Computed values

With PET-MAD-S 1.6 (machine-learned potential), we obtain for Rb2ZrBr5I in I4mm, No. 107 a lowest optical phonon at the zone centre (negative if imaginary) of -26.25 cm⁻¹.